r²SCAN run on InP, slab model of the (110) surface, thickness of about 8 Å, with substitution of the outermost P by Sb finished: calculated minimum direct band gap = 0.912 eV